First-principles data

* TiN (space group Fm-3m), Cu on N's site, rich limits set by the pure elements or spontaneous vacancies, ignoring other compounds: DFT (r2SCAN) (remark: not checked against measurements) Cu impurity formation energy in the Ti-rich limit, referenced to bulk Cu 3.51 eV, Cu impurity formation energy in the N-rich limit, referenced to bulk Cu 5.72 eV
* CNb (space group Fm-3m, #225), Co_{Nb}, rich limits set by the pure elements or spontaneous vacancies, ignoring other compounds: DFT (r2SCAN) (remark: not checked against measurements) Co impurity formation energy in the Nb-rich limit, referenced to bulk Co 2.23 eV, Co impurity formation energy in the C-rich limit, referenced to bulk Co 2.16 eV
* Al3Ti (space group I4/mmm, #139), Sn_{Ti}: RPBE on r2SCAN geometries (remark: not checked against measurements) dissolution energy of Sn with elemental bulk Sn and Ti as reference states 3.03 eV
* NTa2 (space group P-31m, #162), Al_{N}, the lowest of the inequivalent sites: DFT (r2SCAN) (remark: not checked against measurements) Al impurity formation energy, referenced to bulk Al and N2 7.26 eV
* AlN glass, one He atom, at one cell's lowest site, centred 2.09 Å from the nearest atom of the undisturbed glass, closest contact He to Al 2.13 Å: rev-vdW-DF2 on r2SCAN+rVV10 geometries (remark: not checked against measurements; a learned potential made the glass) solution energy (relative to the free gas, negative if bound) 0.70 eV
* amorphous HfO2, one H2 molecule, at one cell's lowest site, centred 2.14 Å from the nearest atom of the undisturbed glass, closest contact H to O 2.08 Å: r2SCAN on r2SCAN+rVV10 geometries (remark: not checked against measurements; a learned potential made the glass; bonds of the glass change; for the intact gas, which may also react with the glass) solution energy (relative to the free gas, negative if bound) 0.34 eV
* amorphous organosilica (SiCOH) with a quarter of its siloxane linkages replaced by Si-CH2-Si (represented by Si32C16O48H32), one Ne atom, at one cell's lowest site, centred 2.73 Å from the nearest atom of the undisturbed glass, closest contact Ne to H 2.74 Å: r2SCAN on r2SCAN+rVV10 geometries (remark: not checked against measurements; the glass is a bond-switching model) solution energy (relative to the free gas, negative if bound) -0.05 eV
* AlMo3 (space group Pm-3n, #223), F at a vacancy trap on the Mo sublattice, F next to 1 Al and 2 Mo, including the vacancy's formation, F taken from F2 gas, removed Mo referred to the pure element: DFT (r2SCAN) (remark: not checked against measurements) dissolution energy neglecting zero-point vibrations 1.29 eV, solution energy E_sol including zero-point energy 1.31 eV